Calculated properties

Q: What does ωB97M-V//ωB97X-D3(BJ) give for gaseous TeH(vinyl) (name: hydrido(vinyl)tellurium)?
A: The Te 5p share of the orbital emptied by vertical ionization is 89 %, the C 2p share of the orbital emptied by vertical ionization is 10 % and the root-mean-square radius of the orbital emptied by vertical ionization is 1.8 Å.

Q: What does ωB97M-V//ωB97X-D3(BJ) give for gaseous TeCl(NCO) (name: chloro(isocyanato)tellurium)?
A: The Te 5p share of the orbital emptied by vertical ionization is 76 %, the Cl 3p share of the orbital emptied by vertical ionization is 9 %, the N 2p share of the orbital emptied by vertical ionization is 7 %, the O 2p share of the orbital emptied by vertical ionization is 5 % and the root-mean-square radius of the orbital emptied by vertical ionization is 1.9 Å.